DFT results

formula, space group, functional, V/N [A^3/atom]
Al2TeO6, P321, r²SCAN, 9.6